DFT results

Calculations on interstitial H next to interstitial H in BN (F-43m) (charge +1, spin 1/2, about C3v symmetry, nucleus: N with 4 B at 1.56 to 1.61 Å and 1 H at 1.68 Å, 1.68 Å from the atom with the most spin, mean of 3 alike) with r2SCAN on HSE06 geometries (remark: this charge is never the stable one) yield a ¹⁴N nuclear quadrupole coupling constant of -0.59 MHz and a local spin population from Voronoi analysis of 0.066 electrons.